Calculated properties

In4Al2PAs5 (P3m1), V_As⁰ (site 2 of 5), 36-atom cell, from the pure elements
functional: mBEEF
remark: doubtful: it includes the strain energy of another functional's geometry
defect formation energy: 4.13 eV

Hf5Ge4 (P63/mcm), V_Hf⁰ (8-fold site), 36-atom cell, Ge-rich
functional: TPSS
remark: doubtful: it includes the strain energy of another functional's geometry
defect formation energy: 1.31 eV

Sn3GeO8 (C222), V_O⁰ (site 2 of 3), 36-atom cell, from the pure elements
functional: MACE-MPA-0 (machine-learned potential)
defect formation energy: 3.87 eV

YZr3Al8 (R3m), V_Zr⁰ (next to 12 Al, 3 Y and 1 Zr), 36-atom cell, from the pure elements
functional: r2SCAN
defect formation energy: 1.87 eV

La2Cu3Ga6 (P31m), neutral Ga vacancy (3-fold site), 33-atom cell, from the pure elements
functional: HSE06
remark: doubtful: it includes the strain energy of another functional's geometry
defect formation energy: 1.87 eV

PtPd12Bi3 (P4/mmm), Pt_Bi⁰ (site 2 of 2), 32-atom cell, from the pure elements
functional: PBEsol
defect formation energy: 1.09 eV

AuCr4GaS8 (F-43m), V_Cr⁰, 28-atom cell, from the pure elements
functional: SevenNet-0 (machine-learned potential)
remark: not the ground state
defect formation energy: 2.83 eV

MgCd2Te3 (Cm), V_Cd⁰ (site 1 of 4), 36-atom cell, from the pure elements
functional: PBEsol
remark: doubtful
defect formation energy: 2.67 eV